1. (010)-oriented CaCdS2O8 surface in No. 38, 3.5 Å thick film: HSE06@PBE ionization potential 8.62 eV
2. TaSiC2 in No. 156: GGA-PBE cell length a 3.217 Å, c-axis length 16.66 Å
3. Sb2SeTe2, As_Se in a sheet, in-plane biaxial strain ε = +1.2%, substitution fraction 1/7: HSE (remark: doubtful) total spin magnetic moment of the cell 1 Bohr magnetons
4. (001)-oriented Rh2Al9 surface in No. 14, 13.0 Å thick film: GGA-PBEsol mean NN distance 2.490 Å, slab thickness between the outermost nuclei 12.49 Å, min. internuclear distance 2.410 Å
5. NaMg4Sc in F-43m, Ta substituting for Sc, 1 in 4: GGA-PBEsol substitutional energy 2.83 eV
6. (001)-oriented Sc2GaN3 surface in No. 139, 13.2 Å thick film: GGA-PBEsol ionization potential 3.51 eV
7. rhombohedral tungsten disulfide, two-dimensional structure, 1 layer thick: SCAN electron effective mass m* 0.28 m₀
8. In2AlP2Sb in Imm2: GGA-PBE (remark: doubtful: it includes the strain energy of another functional's geometry) formation energy from the elements -0.21 eV per atom
9. (111)-oriented Ag3Pt surface in No. 221, 4.6 Å thick film: GGA-PBEsol surface energy σ 1.25 J m⁻²
10. (010)-oriented ordered Mg0.25Zn0.75O surface in No. 8, 8.1 Å thick film: GGA-PBEsol mean NN distance 1.919 Å, slab thickness between the outermost nuclei 6.542 Å, min. internuclear distance 1.858 Å
11. Si3C in No. 31: GFN1-xTB (tight binding) density of states N(E) averaged over approximately EF ± 0.4 eV 0.156 states/eV per atom
12. Bi4Sb2Se3Te6 in No. 8, two-dimensional structure, 1 layer thick: PBE+D3(BJ) (remark: doubtful) EA 4.40 eV
13. Zn3Cd2HgS6 in No. 6: WC (remark: doubtful: it includes the strain energy of another functional's geometry) ΔE_mix vs. Pm Cd5HgS6 and Pm Zn5HgS6 6.619 meV atom⁻¹
14. (010)-oriented In2Sn surface in No. 12, 6.7 Å thick film: GGA-PBE electron work function 3.97 eV
15. wurtzite AlN in P63mc, neutral H interstitial, 36-atom cell: rSCAN total spin magnetic moment of the cell 1 Bohr magnetons, largest atomic spin magnetic moment 0.300 Bohr magnetons
16. MnS in R-3m, Se substituting for S, 1 in 14: r²SCAN total spin magnetic moment of the cell 0.000 Bohr magnetons, largest atomic spin magnetic moment 4.273 Bohr magnetons